r²SCAN+rVV10 predicts that K3CeY3Se8 in R-3m has an electron density-of-states effective mass of 30 m₀, an effective density of states in the conduction band at room temperature of 4.1e+21 cm^-3, an energy separation between the two lowest conduction bands of 0.17 eV, a hole effective mass of 1.1 m₀, a density of states effective mass of holes of 2.4 m₀ and an effective density of states in the valence band at room temperature of 9.4e+19 cm^-3.

r²SCAN+U predicts that orthorhombic AgNi2GaF8 in Cmmm has an electron density-of-states effective mass of 0.49 m₀, an effective density of states in the conduction band at room temperature of 8.6e+18 cm^-3, an energy offset of the next same-spin conduction band of 0.49 eV, a hole effective mass of 3.6 m₀, a density of states effective mass of holes of 8.9 m₀ and an effective density of states in the valence band at room temperature of 6.6e+20 cm^-3.

r²SCAN+U+rVV10 gives orthorhombic K3Mn2Br3Cl4 in Immm an electron density-of-states effective mass of 1.0 m₀, an effective density of states in the conduction band at room temperature of 2.5e+19 cm^-3, an energy offset of the next same-spin conduction band of 0.02 eV, a hole effective mass of 5.3 m₀, a density of states effective mass of holes of 7.3 m₀ and an effective density of states in the valence band at room temperature of 5e+20 cm^-3.

r2SCAN predicts that monoclinic Na3Y2InO6 in C2/m has an electron density-of-states effective mass of 0.43 m₀, an effective density of states in the conduction band at room temperature of 7.2e+18 cm^-3, an energy separation between the two lowest conduction bands of 2.61 eV, a hole effective mass of 4.5 m₀, a density of states effective mass of holes of 5.2 m₀ and an effective density of states in the valence band at room temperature of 3e+20 cm^-3.